With DFT (r2SCAN), we obtain for the CoSi$_{3}$P$_{3}$(102) surface in P2$_{1}$ (Si-terminated, with P beneath) an outward displacement of the outermost Si atoms relative to the slab centre of -0.36 angstrom.

With DFT (r2SCAN), we obtain for the FePt$_{4}$(110) surface in I4/m (terminated by half a plane of Fe, with Pt beneath) an outward displacement of the outermost Fe atoms relative to the slab centre of -0.32 angstrom.

With DFT (r2SCAN), we obtain for the NiPdP(10$\bar{1}$0) surface in P$\bar{6}$2m (Pd-terminated, with P beneath) an outward displacement of the outermost Pd atoms relative to the slab centre of -0.16 angstrom.

With DFT (r2SCAN), we obtain for the (100) surface of La2Ni2Al in C2/c (ending in La over Ni) an outward displacement of the outermost La atoms relative to the slab centre of 0.18 angstrom.